Calculated properties

Mg2HfSnO6 (P4/mmm) by SevenNet-0 (machine-learned potential) (remark: without LO-TO splitting) → maximum zone-center phonon frequency (no LO-TO splitting) 840 cm-1
NbMo₃C₂N₂ (#6) by PET-MAD-S 1.6 (machine-learned potential) (remark: without LO-TO splitting) → maximum zone-center phonon frequency (no LO-TO splitting) 631 cm-1
PdHf₂ (#225), cell parameters taken from PdAl₂ by PET-MAD-S 1.6 (machine-learned potential) (remark: without LO-TO splitting) → maximum zone-center phonon frequency (no LO-TO splitting) 237 cm-1
ordered Hf₀.₅Ti₀.₅O₂ (#14), uniaxial strain ∥ [100]: -2% by DFT-PBEsol (remark: without LO-TO splitting) → maximum zone-center phonon frequency (no LO-TO splitting) 798 cm-1
NbWSe₄ (#187), -2.4% equibiaxial strain in (0001) by GFN1-xTB (tight binding) (remark: without LO-TO splitting) → maximum zone-center phonon frequency (no LO-TO splitting) 305 cm-1
ordered Sn₀.₅Ge₀.₂₅Si₀.₂₅ (#160) by GFN1-xTB (tight binding) (remark: without LO-TO splitting) → maximum zone-center phonon frequency (no LO-TO splitting) 298 cm-1
BePr₃PS₄ (#215) by PET-OMat-S (machine-learned potential) (remark: without LO-TO splitting) → maximum zone-center phonon frequency (no LO-TO splitting) 550 cm-1
ordered Sn₀.₅Si₀.₅O₂ (#216) by rigid-ion Morse (force field) (remark: without LO-TO splitting) → maximum zone-center phonon frequency (no LO-TO splitting) 1030 cm-1
Ag₂BaMgP₂O₈ (#164) by SevenNet-0+D3(BJ) (machine-learned potential) (remark: without LO-TO splitting) → maximum zone-center phonon frequency (no LO-TO splitting) 1084 cm-1
ordered Na₀.₅Li₀.₅CoO₂ (#10) by MACE-MPA-0 (machine-learned potential) (remark: without LO-TO splitting) → maximum zone-center phonon frequency (no LO-TO splitting) 532 cm-1
K₂MgH₄ (#139) by DFT-PBEsol (remark: without LO-TO splitting) → maximum zone-center phonon frequency (no LO-TO splitting) 1192 cm-1
ZrMg₃ (#221), cell parameters taken from ZrCd₃ by PET-OMat-S (machine-learned potential) (remark: without LO-TO splitting) → maximum zone-center phonon frequency (no LO-TO splitting) 265 cm-1
Be₃CdO₄ (#6) by DFT-PBEsol (remark: without LO-TO splitting) → maximum zone-center phonon frequency (no LO-TO splitting) 902 cm-1
ordered In₀.₅Ga₀.₅As (#156) by DFT-PBE (remark: without LO-TO splitting) → maximum zone-center phonon frequency (no LO-TO splitting) 233 cm-1
delta-TiN by SevenNet-l3i5 (machine-learned potential) (remark: without LO-TO splitting) → maximum zone-center phonon frequency (no LO-TO splitting) 486 cm-1
FeAl (Pm-3m), +1.2% biaxial strain in the (001) plane by DFT (LDA) (remark: without LO-TO splitting) → maximum zone-center phonon frequency (no LO-TO splitting) 362 cm-1